Simulation summary

At the ωB97M-V//ωB97X-D3(BJ) level, the product adduct in the gas-phase ligand-exchange reaction of IrF6 with AlH3 to give IrHF5 and AlH2F (quartet electronic state) (remark: not checked against measurements; a structure keeps a stray imaginary mode; strong spin-orbit coupling is left out) shows an enthalpy at 298 K relative to the separated reactants of -503.4 kJ/mol.
At the r2SCAN-D4//ωB97X-D3(BJ) level, the reactant complex of the gas-phase reaction Ru(C2H5)Cp(CO) + SiF(OH)(OSiH3)2 → RuH(OSiF(OSiH3)2)(C2H5)Cp(CO) (singlet; second reactant: a molecular model of a silanol beside a fluoride; surface modeled: silica) (remark: not checked against measurements) shows an enthalpy at 298 K relative to the separated reactants of -43.2 kJ/mol.